Simulation summary

CCSD(T)//ωB97X-D3(BJ) gives the dissociation of an isolated SnFCl2 molecule into SnFCl and Cl⁻ upon capture of a free electron (remark: not checked against measurements) a thermochemical threshold energy at 0 K of -1.88 eV. ωB97M-V//ωB97X-D3(BJ) gives the gas-phase ion-pair formation e⁻ + tmeda → CH3NCH2CH2N(CH3)2⁺ (rearranged) + CH3⁻ + e⁻ (parent molecule: tetramethylethylenediamine) (remark: not checked against measurements) a thermochemical threshold energy at 0 K of 8.00 eV. PBE0-D3(BJ)//ωB97X-D3(BJ) gives the gas-phase ion-pair formation e⁻ + W(PF3) → W⁺ + PF3⁻ + e⁻ (remark: not checked against measurements; a ground state's spin is unsure) a thermochemical threshold energy at 0 K of 9.03 eV. B2GP-PLYP-D3(BJ)//ωB97X-D3(BJ) predicts that electron-impact ion-pair formation of Ni⁺ and S⁻ from gas-phase NiS (remark: not checked against measurements) has a thermochemical threshold energy at 0 K of 8.77 eV. B2GP-PLYP-D3(BJ)//ωB97X-D3(BJ) predicts that ion-pair production in the gas phase (e + TiF2(OH)2 → TiF(OH)2⁺ + F⁻ + e) (remark: not checked against measurements) has a thermochemical threshold energy at 0 K of 10.29 eV. r2SCAN-D4//ωB97X-D3(BJ) gives ion-pair production in the gas phase (e + SiH2(OH)2 → SiH2(OH)⁺ + OH⁻ + e) (remark: not checked against measurements) a thermochemical threshold energy at 0 K of 11.21 eV. B2GP-PLYP-D3(BJ)//ωB97X-D3(BJ) gives the gas-phase dissociative ionization e⁻ + RuCp(CO)2 → Ru(CO)2 + Cp⁺ + 2 e⁻ (remark: not checked against measurements) a thermochemical threshold energy at 0 K of 12.35 eV. CCSD(T)//ωB97X-D3(BJ) predicts that the gas-phase dissociative ionization e⁻ + HfEtCl → HfEt + Cl⁺ + 2 e⁻ (remark: not checked against measurements; the spin-orbit correction may lower a closed shell slightly too much) has a thermochemical threshold energy at 0 K of 18.20 eV.